Simulation summary

With r2SCAN, we obtain for CaNi₃B₂ (P6/mmm) a Drude plasma frequency of 4.29 eV, a Fermi velocity vF (rms) of 4.27 ×10⁵ m/s, a resistivity–mean free path product (ρλ) of 13.8 ×10⁻¹⁶ Ω m², a smallest principal plasma frequency of 2.83 eV, an ωp,max of 6.26 eV and a resistivity scaling figure of merit ρλ for the best axis of 8.19 ×10⁻¹⁶ Ω m².